bilayer of α-In2Se3 (fourfold side up) on α-In2Se3 (fourfold side down) midway between AbBcA BaCcB and AbBcA CbAaC stacking, biaxially strained by +1%, stacking written from the bottom layer up, anion sites capitalized by HSE06-D3(BJ) on r²SCAN+rVV10 geometries (remark: not checked against measurements; sensitive to the layer spacing, which this method didn't relax) → total energy relative to the AbBcA BaCcB stacking 36.06 meV per unit cell